Simulation summary

Task: estimate the HSE12s result for CsTe₂V (C2/c).
Answer: theoretical bandgap 1.12 eV

Task: estimate the vdW-DF3-opt2 result for Co₃MoSi₄ (R3).
Answer: theoretical bandgap 0.00 eV